Compound, System, Theory, Remark, Segregation energy from its most stable site in bulk Mo (negative if bound) (most stable site) [eV]
Cl at the bcc Mo Σ19(116)[1-10] STGB, solute concentration per unit boundary area: 1.63 nm⁻², RPBE, the same calculation in r2SCAN missed its lab check, -2.79